| Compound | Space group | Functional | Remark | Saturation magnetic polarisation Js [T] | Magnitude of the spin polarization at the Fermi level [%] | Energy gain of the FM state over the most stable alternative spin configuration [meV per magnetic atom] |
|---|---|---|---|---|---|---|
| trigonal Sc₇N | P3̄m1, No. 164 | r²SCAN | the magnetic order is undecided | 0.27 | 15 | 0.0 |